Calculated properties

SiO2/4H-SiC (polar faces, model 3), C atom (bonded to 3 Si at 1.78 to 1.79 Å; 3.1 Å from the defect's centre; 0.8 Å into the 4H-SiC from the interface at the C face (000-1) of 4H-SiC) at a C dangling bond (backed by three Si) with added F (charge -2; 0.1 Å into the 4H-SiC from the interface at the C face (000-1) of 4H-SiC) in a stack
functional: HSE06 ΔSCF
remark: atoms' shifts narrowly missed their lab check; one small model of the interface
core-level C 1s binding-energy shift (relative to the mean line inside the 4H-SiC without the defect): -2.59 eV

a-SiO2 with OH coverage of 4.1 nm⁻², C atom (in C4H11O2Si; bonded to 2 H, C and Si) of the adsorbed product of the step O-Si(nPr)(OMe)2* + H2O → O-Si(nPr)(OH)(OMe)* + MeOH (earlier: Si(nPr)(OMe)3 binds at O-H and loses OMe as MeOH), θ = 0.69 nm⁻²
functional: PBEsol ΔSCF on r²SCAN+rVV10 geometries
remark: not checked against measurements; one small patch, and a learned potential made the glass; the surface is metastable, as it has a lower form; the product may have lower forms
core-level C 1s binding-energy shift (relative to C bonded to 2 H, C and Si in gaseous Si(nPr)(OMe)3): -0.19 eV

clean amorphous InGaZnO4 surface, C atom (bonded to 3 H and C; 0.5 Å above the adsorbate-free surface's top heavy atom; one of 3 alike) of intact adsorbed Si(OEt)4, θ = 0.86 nm⁻²
functional: PBEsol ΔSCF on r²SCAN+rVV10 geometries
remark: not checked against measurements; one small patch, and a learned potential made the glass; at best metastable, as a reacted form is lower
core-level C 1s binding-energy shift (relative to C bonded to 3 H and C in gaseous Si(OEt)4): -0.35 eV

amorphous Al2O3 surface with F at an areal density of 7.2 atoms/nm², C atom (bonded to 2 H, O and C) of intact adsorbed EtOH, θ = 0.90 nm⁻²
functional: HSE06 ΔSCF on r²SCAN+rVV10 geometries
remark: not checked against measurements; one small patch, and a learned potential made the glass; the surface is metastable, as it has a lower form
core-level C 1s binding-energy shift (relative to C bonded to 2 H, O and C in gaseous EtOH): 1.25 eV

uncovered (0001) face of ruthenium, C atom (bonded to 3 H and C; one of 2 alike) of intact adsorbed acetone, θ = 0.99 nm⁻²
functional: r²SCAN ΔSCF on r²SCAN+rVV10 geometries
remark: not checked against measurements
core-level C 1s binding-energy shift (relative to C bonded to 3 H and C in gaseous acetone, after adding the adsorbate-free surface's work function): -1.67 eV
initial-state part of the C 1s shift (relative to C bonded to 3 H and C in gaseous acetone, after adding the adsorbate-free surface's work function): 0.96 eV
final-state (screening) part of the C 1s shift (relative to C bonded to 3 H and C in gaseous acetone, after adding the adsorbate-free surface's work function): -2.63 eV

p(2×2) asymmetric-dimer reconstruction of clean Si(100), C atom (bonded to H and 2 C, and to Si of the surface; one of 2 alike) of intact adsorbed aniline, θ = 0.85 nm⁻²
functional: r²SCAN ΔSCF on r²SCAN+rVV10 geometries
remark: not checked against measurements
core-level C 1s binding-energy shift (relative to C bonded to H and 2 C in gaseous aniline, 1.39 and 1.39 Å from its heavy neighbours): -0.30 eV
initial-state part of the C 1s shift (relative to C bonded to H and 2 C in gaseous aniline, 1.39 and 1.39 Å from its heavy neighbours): 1.70 eV
final-state (screening) part of the C 1s shift (relative to C bonded to H and 2 C in gaseous aniline, 1.39 and 1.39 Å from its heavy neighbours): -2.00 eV

hydroxylated (-111) surface of monoclinic HfO2 with 2.3 terminal and 2.3 bridging OH groups per nm², C atom (in C5H13O2Si; bonded to 3 H and C) of the adsorbed product of the step O-H* + Si(nPr)(OMe)3 → O-Si(nPr)(OMe)2* + MeOH, θ = 0.76 nm⁻²
functional: PBEsol ΔSCF on r²SCAN+rVV10 geometries
remark: not checked against measurements; the product may have lower forms
core-level C 1s binding-energy shift (relative to C bonded to 3 H and C in gaseous Si(nPr)(OMe)3): -0.53 eV

2H-MoS2 (P63/mmc), C on S's site next to N on S's site, 2H polytype, at the measured lattice, charge -1, atom: C with 1 N at 1.58 Å and 3 Mo at 2.02 Å, part of the defect
functional: HSE06 ΔSCF on r²SCAN geometries
remark: such values missed their lab check
core-level C 1s binding-energy shift (relative to C on S's site at charge -2): 1.85 eV

β-Si3N4(0001) with 6.0 F and 6.0 NH per nm², C atom (in CH3; bonded to 3 H, and to Si of the surface) of reacted AlMe2(OiPr) (split into C4H10AlFO (with F from the slab, on F) and CH3 (on Si)), θ = 0.67 nm⁻²
functional: HSE06 ΔSCF on r²SCAN+rVV10 geometries
remark: not checked against measurements; other products may be lower
core-level C 1s binding-energy shift (relative to C bonded to 3 H and Al in gaseous AlMe2(OiPr)): -0.33 eV

uncovered (0001) face of cobalt, C atom (in C6H6N; bonded to H and 2 C, and to Co of the surface; one of 2 alike) of the adsorbed product of the step aniline → NHPh* + H* (aniline dissociates at a bond to H), θ = 1.19 nm⁻²
functional: r²SCAN ΔSCF on r²SCAN+rVV10 geometries
remark: not checked against measurements; the product may have lower forms
core-level C 1s binding-energy shift (relative to C bonded to H and 2 C in gaseous aniline, 1.39 and 1.40 Å from its heavy neighbours, after adding the adsorbate-free surface's work function): -0.54 eV
initial-state part of the C 1s shift (relative to C bonded to H and 2 C in gaseous aniline, 1.39 and 1.40 Å from its heavy neighbours, after adding the adsorbate-free surface's work function): 2.29 eV
final-state (screening) part of the C 1s shift (relative to C bonded to H and 2 C in gaseous aniline, 1.39 and 1.40 Å from its heavy neighbours, after adding the adsorbate-free surface's work function): -2.83 eV

clean TiN(100), C atom (bonded to 2 H, N and C; one of 3 alike) of intact adsorbed NEt3, θ = 0.86 nm⁻²
functional: RPBE ΔSCF on r²SCAN+rVV10 geometries
remark: not checked against measurements; the hole is probably overscreened in this small cell
core-level C 1s binding-energy shift (relative to C bonded to 2 H, N and C in gaseous NEt3, after adding the adsorbate-free surface's work function): -1.28 eV

clean RuAl(110), C atom (bonded to 3 H and Al, and to Ru of the surface) of intact adsorbed AlMe2(OiPr), θ = 1.00 nm⁻²
functional: r²SCAN ΔSCF on r²SCAN+rVV10 geometries
remark: not checked against measurements; at best metastable, as a reacted form is lower
core-level C 1s binding-energy shift (relative to C bonded to 3 H and Al in gaseous AlMe2(OiPr), after adding the adsorbate-free surface's work function): -1.22 eV
initial-state part of the C 1s shift (relative to C bonded to 3 H and Al in gaseous AlMe2(OiPr), after adding the adsorbate-free surface's work function): 1.66 eV
final-state (screening) part of the C 1s shift (relative to C bonded to 3 H and Al in gaseous AlMe2(OiPr), after adding the adsorbate-free surface's work function): -2.88 eV

uncovered (110) face of molybdenum, C atom (bonded to H, O and C, and to Mo of the surface) of intact adsorbed benzaldehyde, θ = 0.89 nm⁻²
functional: r²SCAN ΔSCF on r²SCAN+rVV10 geometries
remark: not checked against measurements
core-level C 1s binding-energy shift (relative to C bonded to H, O and C in gaseous benzaldehyde, after adding the adsorbate-free surface's work function): -2.68 eV
initial-state part of the C 1s shift (relative to C bonded to H, O and C in gaseous benzaldehyde, after adding the adsorbate-free surface's work function): 0.73 eV
final-state (screening) part of the C 1s shift (relative to C bonded to H, O and C in gaseous benzaldehyde, after adding the adsorbate-free surface's work function): -3.41 eV

clean AlN(10-10), C atom (in C2H3O2; bonded to 3 H and C) of reacted acetic acid (split into C2H3O2 (on Al) and H (on N)), θ = 1.08 nm⁻²
functional: PBEsol ΔSCF on r²SCAN+rVV10 geometries
remark: not checked against measurements; other products may be lower
core-level C 1s binding-energy shift (relative to C bonded to 3 H and C in gaseous AcOH): -0.73 eV

4H-SiC (P63mc), O on C's site, 4H polytype, charge 0, on the C site with 4 Si at 1.89 Å, atom: C with 4 Si at 1.90 to 1.91 Å, 3.1 Å from the defect
functional: PBEsol ΔSCF on r²SCAN geometries
remark: such values missed their lab check
core-level C 1s binding-energy shift (relative to the same site in the perfect crystal): 0.31 eV
core-level C 1s binding-energy shift (relative to the mean over C's sites in the perfect crystal): 0.28 eV

CoSi2(111) without adsorbates, its outer trilayer consisting of one Co plane between two Si planes, C atom (bonded to 2 H, N and C; one of 4 alike) of intact adsorbed Zr(NEtMe)4, θ = 0.91 nm⁻²
functional: r²SCAN ΔSCF on r²SCAN+rVV10 geometries
remark: not checked against measurements
core-level C 1s binding-energy shift (relative to C bonded to 2 H, N and C in gaseous Zr(NEtMe)4, after adding the adsorbate-free surface's work function): 0.19 eV
initial-state part of the C 1s shift (relative to C bonded to 2 H, N and C in gaseous Zr(NEtMe)4, after adding the adsorbate-free surface's work function): 2.13 eV
final-state (screening) part of the C 1s shift (relative to C bonded to 2 H, N and C in gaseous Zr(NEtMe)4, after adding the adsorbate-free surface's work function): -1.94 eV

bare Ir(111), C atom (in CH3Cl2Si; bonded to 3 H and Si) of reacted SiMeCl3 (split into CH3Cl2Si (on Ir) and Cl (on Ir)), coverage 0.98 per nm²
functional: PBEsol ΔSCF on r²SCAN+rVV10 geometries
remark: not checked against measurements; other products may be lower
core-level C 1s binding-energy shift (relative to C bonded to 3 H and Si in gaseous SiMeCl3, after adding the adsorbate-free surface's work function): -1.70 eV

clean NiAl(110), C atom (bonded to 3 F and C; one of 2 alike) of intact adsorbed hexafluoroacetylacetone (enol), θ = 1.08 nm⁻²
functional: PBEsol ΔSCF on r²SCAN+rVV10 geometries
remark: not checked against measurements
core-level C 1s binding-energy shift (relative to C bonded to 3 F and C in gaseous Hhfac, 1.34, 1.34, 1.34 and 1.52 Å from its heavy neighbours, after adding the adsorbate-free surface's work function): -2.69 eV

clean m-ZrO2(-111), C atom (bonded to 3 H and Si; one of 3 alike) of intact adsorbed SiMe3Cl, θ = 0.75 nm⁻²
functional: PBEsol ΔSCF on r²SCAN+rVV10 geometries
remark: not checked against measurements; at best metastable, as a reacted form is lower
core-level C 1s binding-energy shift (relative to C bonded to 3 H and Si in gaseous SiMe3Cl): -0.04 eV